Computed values

According to GGA-PBEsol, a slab cut parallel to the (001) plane of N₃Sc₂Zr (~10 Å slab cut parallel to the {110} planes of the cubic parent structure) has a lattice constant a of 3.179 Å, a length of lattice vector b of 4.488 Å, an avg. NN distance r_NN of 2.148 Å and a geometric thickness (center to center of the outermost atoms) of 7.740 Å.
According to r²SCAN, tetragonal AsGa₂P (space group P4/mmm, No. 123) has a c33 of 161.3 GPa, a c44 of 21.90 GPa, a Poisson's ratio from the Hill-averaged bulk and shear moduli of 0.347, an isotropic aggregate V_P of 4.759 km/s, a transverse sound velocity v_t of the polycrystalline aggregate of 2.306 km/s and a θ_D from elastic constants of 295.2 K.